Task: estimate the hybrid DFT (HSE06) result for Rh2Ga2Sn (P-3m1).
Answer: calculated energy band gap 0.0 eV

Task: estimate the HSE12+SOC result for BaSiO3 (R-3m) (+2.4% biaxial strain in the (11-20) plane).
Answer: calculated energy band gap 5.5 eV